When NiNbF6 in R-3 is calculated with DFT-PBE, the enthalpy of formation is -2.54 eV/atom.
When CsRbNiAs2 in Cmcm is calculated with DFT-HSE06, the calculated band gap Eg is 1.70 eV.
We ran DFT-r2SCAN on Cs4RbI5 in #87 and found that its net magnetic moment μ is 0.00 μB/atom.
When ErNiSn in P-62m is calculated with DFT-PBE, the enthalpy of formation is -0.67 eV/atom.
We ran DFT-r2SCAN on CaMgTe2 in #33 and found that its net magnetic moment μ is 0.00 μB/atom.
We ran DFT-r2SCAN on Ca5GaGe2 in #140 and found that its atomic volume is 28.1 Å3/atom.
We ran DFT-r2SCAN on Lu6Ni2In in Immm and found that its enthalpy of formation is -0.38 eV/atom.
When Tl2CrBr4 in Cmce (transition: Curie) is calculated with r²SCAN+U fit to orders, mean field, the Curie temperature TC in the mean-field approximation (energy-mapping method) is 438 K.
We ran r²SCAN with spin-orbit coupling in second variation on MnReCl6 in #162 and found that its orbital magnetic moment of the most magnetic atom (r2SCAN) is 0.008 μ_B.
When Zr2SbSe5I in #12 (no spin) is calculated with r²SCAN+rVV10, the D_calc is 5.34 g cm⁻³ and the E_coh per atom is 4.44 eV/atom.
When BaCuCoO3 in #15 is calculated with DFT-r2SCAN, the D_calc is 5.74 g cm⁻³, the energy above the convex hull of competing phases is 68 meV per atom and the E_coh per atom is 4.84 eV/atom.
When PbTiF6 in #225 is calculated with DFT-r2SCAN, the fraction of lead s states at the valence band edge is 38 %.